According to DFT-HSE06, the point defect As<sub>Sb</sub> (next to 4 Ca and 8 Sb) in CaSb<sub>2</sub> (space group Fddd) (1 in 16) (remark: doubtful: the cells may differ in a second way, such as a distortion that only some of them made, so their differences needn't come from the stated change) has a density of states within about 0.4 eV of the Fermi level of 0.207 states/eV per atom.
At the rMS-RPBEl level, the point defect Ir<sub>Ta</sub> in Ta<sub>2</sub>Si (space group I4/mcm) (1 in 16) shows a density of states within about 0.4 eV of the Fermi level of 0.566 states/eV per atom.
According to revTPSS, the neutral point defect Ba<sub>i</sub> in ordered Ba<sub>0.5</sub>Ca<sub>0.5</sub>Pd<sub>5</sub> (space group Pmmm) (24-atom cell) has a density of states within about 0.4 eV of the Fermi level of 0.778 states/eV per atom.
According to DFT-r2SCAN, parkerite-type Bi<sub>2</sub>Ni<sub>3</sub>Se<sub>2</sub> has a density of states within about 0.4 eV of the Fermi level of 0.334 states/eV per atom.
According to DFT-PBEsol, CoIr<sub>5</sub>Mg<sub>2</sub>B<sub>2</sub> (space group P4/mbm) has a density of states within about 0.4 eV of the Fermi level of 0.564 states/eV per atom, a spin polarisation near the Fermi level of -27.85 % and a largest spin moment on one atom of 1.842 μB.
According to DFT-PBEsol, NiMgSi (space group Pnma) has a density of states within about 0.4 eV of the Fermi level of 0.362 states/eV per atom.
According to vdW-DF3-opt1, the neutral point defect V<sub>Pd</sub> (site 4 of 5) in Pd<sub>12</sub>ZrSc<sub>3</sub> (space group P4/mmm) (32-atom cell) has a density of states within about 0.4 eV of the Fermi level of 0.514 states/eV per atom.
At the DFT-r2SCAN level, the point defect S<sub>N</sub> (site 2 of 2) in Sc<sub>3</sub>MgN (space group P1) (1 in 6) shows a density of states within about 0.4 eV of the Fermi level of 0.854 states/eV per atom.
At the DFT-PBEsol level, the neutral point defect Al<sub>Ni</sub> in Al<sub>2</sub>ZnNi<sub>2</sub> (space group P4/mbm) (30-atom cell) shows a density of states within about 0.4 eV of the Fermi level of 0.261 states/eV per atom.
According to DFT-HSE06, the neutral point defect Mo<sub>Ta</sub> in Mo<sub>2</sub>W<sub>3</sub>Ta<sub>2</sub> (space group C2/m) (28-atom cell) has a density of states within about 0.4 eV of the Fermi level of 0.393 states/eV per atom.
At the DFT-r2SCAN level, NbTiZrN<sub>3</sub> (space group C2/c) shows a density of states within about 0.4 eV of the Fermi level of 0.402 states/eV per atom.
At the HSE12s level, WNi<sub>2</sub>Fe (space group P4/mmm) shows a density of states within about 0.4 eV of the Fermi level of 0.562 states/eV per atom.